Computed values

Calculations on the second transition state in the aqueous oxidation of the Si-Si bond of SiF3-SiH3 (a cluster model of silicon) by H2O2 with HCl (3 further explicit waters, etchant at 1 mol/L, its parts already together, multistep oxidation; at this point: 2 Si-O bonds form, Si-Si breaks and O-O breaks) with ωB97M-V/SMD//B3LYP-D4 yield a Si–Si(leaving group) Wiberg bond index of 0.74, a central Si atomic charge (IAO) of 1.72 e, a leaving Si atom charge (IAO) of 0.32 e and a Wiberg index for the partially formed Si-O bond of 0.04.

Calculations on the second intermediate in the aqueous oxidation of the Si-Si bond of Si(OH)3-Si(SiH3)3 (a cluster model of silicon) by peracetic acid (3 further explicit waters, etchant at 1 mol/L, multistep oxidation; at this point: adduct) with ωB97M-V/SMD//B3LYP-D4 yield a Si–Si(leaving group) Wiberg bond index of 0.82, a central Si atomic charge (IAO) of 1.54 e and a leaving Si atom charge (IAO) of -0.26 e.

With ωB97M-V/SMD//B3LYP-D4, we obtain for the first transition state in the aqueous cleavage of the Si-Si bond of SiH-Si at a corner of a ten-atom cage cut from silicon and capped with H, as on a (111) face (a cluster model of silicon) by water (helped by NH3) (3 further explicit waters, etchant at 1 mol/L, direct path with no adduct; at this point: Si-O forms, Si-Si breaks and H transfer) a Si–Si(leaving group) Wiberg bond index of 0.73, a central Si atomic charge (IAO) of 0.35 e, a leaving Si atom charge (IAO) of 0.03 e and a Wiberg index for the partially formed Si-O bond of 0.32.

With ωB97M-V/SMD//B3LYP-D4, we obtain for the intermediate in the aqueous cleavage of the Si-Si bond of SiHF2-SiH3 (a cluster model of silicon) by HF with H3O⁺ (3 further explicit waters, etchant at 1 mol/L, its parts already together, associative path; at this point: adduct) a Si–Si(leaving group) Wiberg bond index of 0.93, a central Si atomic charge (IAO) of 1.32 e and a leaving Si atom charge (IAO) of 0.30 e.

Calculations on the first transition state in the aqueous oxidation of the Si-Si bond of SiF3-SiH2BH3⁻ (a cluster model of boron-doped silicon) by peracetic acid (3 further explicit waters, etchant at 1 mol/L, multistep oxidation; at this point: Si-O forms and H transfer) with ωB97M-V/SMD//B3LYP-D4 yield a Si–Si(leaving group) Wiberg bond index of 0.91, a central Si atomic charge (IAO) of 1.59 e, a leaving Si atom charge (IAO) of 0.27 e and a Wiberg index for the partially formed Si-O bond of 0.30.

Calculations on the second intermediate in the aqueous cleavage of the Si-Si bond of Si(SiH3)3-SiH3 (a cluster model of silicon) by OH⁻ (3 further explicit waters, etchant at 1 mol/L, associative path; at this point: with the bond broken and a new group on the center) with ωB97M-V/SMD//B3LYP-D4 yield a Si–Si(leaving group) Wiberg bond index of 0.37, a central Si atomic charge (IAO) of 0.39 e, a leaving Si atom charge (IAO) of -0.08 e and a Si-O Wiberg bond order (new bond) of 0.53.

Calculations on the first transition state in the aqueous cleavage of the Si-Si bond of Si(OH)3-Si(OH)3 (a cluster model of silicon) by OH⁻ (3 further explicit waters, etchant at 1 mol/L, associative path; at this point: Si-O forms) with ωB97M-V/SMD//B3LYP-D4 yield a Si–Si(leaving group) Wiberg bond index of 0.80, a central Si atomic charge (IAO) of 1.41 e, a leaving Si atom charge (IAO) of 1.45 e and a Wiberg index for the partially formed Si-O bond of 0.20.

With ωB97M-V/SMD//B3LYP-D4, we obtain for the second intermediate in the aqueous oxidation of the Si-Si bond of SiF3-SiH2PH2 (a cluster model of phosphorus-doped silicon) by H2O2 (3 further explicit waters, etchant at 1 mol/L, multistep oxidation; at this point: adduct) a Si–Si(leaving group) Wiberg bond index of 0.85, a central Si atomic charge (IAO) of 1.66 e, a leaving Si atom charge (IAO) of 0.28 e and a Si-O Wiberg bond order (new bond) of 0.55.

Calculations on the first transition state in the aqueous cleavage of the Si-Si bond of SiH(NH2)2-SiH3 (a cluster model of silicon-rich nitride) by F⁻ (3 further explicit waters, etchant at 1 mol/L, associative path; at this point: Si-F forms) with ωB97M-V/SMD//B3LYP-D4 yield a Si–Si(leaving group) Wiberg bond index of 0.92, a central Si atomic charge (IAO) of 1.11 e, a leaving Si atom charge (IAO) of 0.32 e and a Wiberg index for the partially formed Si-F bond of 0.17.

Calculations on the first transition state in the aqueous cleavage of the Si-Si bond of SiF3-SiH2PH2 (a cluster model of phosphorus-doped silicon) by water (3 further explicit waters, in pure water, associative path; at this point: Si-O forms and H transfer) with ωB97M-V/SMD//B3LYP-D4 yield a Si–Si(leaving group) Wiberg bond index of 0.88, a central Si atomic charge (IAO) of 1.66 e, a leaving Si atom charge (IAO) of 0.29 e and a Wiberg index for the partially formed Si-O bond of 0.24.

With ωB97M-V/SMD//B3LYP-D4, we obtain for the second transition state in the aqueous oxidation of the Si-Si bond of SiH2-Si on an edge of a ten-atom cage cut from silicon and capped with H, as on a (100) face (a cluster model of silicon) by ClO⁻ (3 further explicit waters, etchant at 1 mol/L, multistep oxidation; at this point: Si-O forms, Si-Si breaks and O-Cl breaks) a Si–Si(leaving group) Wiberg bond index of 0.77, a central Si atomic charge (IAO) of 0.57 e and a leaving Si atom charge (IAO) of 0.00 e.

Calculations on the first intermediate in the aqueous cleavage of the Si-Si bond of SiF3-Si(SiH3)(GeH3)2 (a cluster model of SiGe) by OH⁻ (3 further explicit waters, etchant at 1 mol/L, associative path; at this point: adduct) with ωB97M-V/SMD//B3LYP-D4 yield a Si–Si(leaving group) Wiberg bond index of 0.83, a central Si atomic charge (IAO) of 1.70 e, a leaving Si atom charge (IAO) of -0.20 e and a Si-O Wiberg bond order (new bond) of 0.70.